Computed values

| compound | space group | case | theory | remark | result |
|---|---|---|---|---|---|
| Sc2ZrZn6 | No. 191 | - | HSE06 | doubtful: it includes the strain energy of another functional's geometry | formation energy -0.34 eV per atom |
| Ca2Al2Se5 | Ima2 | - | HSE06 | - | calculated band gap 1.51 eV |
| ZrHf2SSe5 | No. 156 | - | rVV10 | - | hole mass (harmonic mean over directions) 0.264 m_e; shear modulus (Hill average) 23.22 GPa; Young's modulus (Hill average) 57.43 GPa; elastic constant C11 114.2 GPa; elastic constant C12 24.59 GPa |
| Ba4PtP | No. 10 | -1% isotropic strain within the (010) plane | r2SCAN | - | lowest optical phonon at the zone centre (negative if imaginary) 46.85 cm⁻¹ |